DFT results

UAu₂B₂C [I4/mmm, no. 139] by N12 → formation enthalpy -0.02 eV/atom
CrRuCo₄Al₂ [R3̄m, no. 166] by r²SCAN+rVV10 (remark: doubtful: it includes the strain energy of another functional's geometry) → formation enthalpy -0.24 eV/atom
BaSrS₂O₈ [P3̄m1, no. 164] by r²SCAN → formation enthalpy -2.43 eV/atom
Ni9AuSn2 [P-3m1] by DFT-LDA (remark: doubtful: it includes the strain energy of another functional's geometry) → formation enthalpy -0.08 eV/atom
Ti₆RuPd [Pm3̄, no. 200] by HSE → formation enthalpy -0.31 eV/atom
Co₂Pt₄AuPd [P4mm, no. 99] by PET-OMat-S (machine-learned potential) → formation enthalpy -0.06 eV/atom
La₃ZrIr₂Rh₂ [P4mm, no. 99] by PET-OMAD-S (machine-learned potential) → formation enthalpy -0.68 eV/atom
Ti₄Ag₃Au₅ [I4mm, no. 107] by r²SCAN → formation enthalpy -0.23 eV/atom
IrSn₂ [Fm3̄m, no. 225] by RPA@r²SCAN → formation enthalpy -0.32 eV/atom
Co10FeCu [Cm] by r²SCAN (remark: doubtful: it includes the strain energy of another functional's geometry) → formation enthalpy 0.05 eV/atom
Sc₂AlSi₂ [Immm, no. 71] by r²SCAN+SOC → formation enthalpy -0.74 eV/atom
PtNi3Ge2 [P-6m2] by WC (remark: doubtful: it includes the strain energy of another functional's geometry) → formation enthalpy -0.25 eV/atom